Computed values

[RPBE-D3//r²SCAN+rVV10] W(NtBu)2(NMe2)2 adsorbed on bare α-quartz SiO2(0001), closed by siloxane bridges, coverage 0.70 per nm², intact (remark: not checked against measurements): binding energy to the surface (negative if bound) = -0.78 eV